Computed values

| Crystal | Space group | Case | Functional | Result |
|---|---|---|---|---|
| NiAuSnSb | P3m1, trigonal | - | PBEsol | Debye temperature ΘD from the average sound velocity 236.1 K |
| MnB2TiO6 | R-3, rhombohedral | V(Ti)[0] defect, 40-atom cell, μi = μi(pure element) | PBEsol | formation energy 7.5 eV |
| AsSeCl | C2/m, monoclinic | isolated sheet, 3L | r²SCAN | IP 6.1 eV |
| Ti10CuSb5 | C2, monoclinic | V(Sb)[0] defect (next to 10 Ti), 32-atom cell, μi = μi(pure element) | r²SCAN | formation energy 4.1 eV |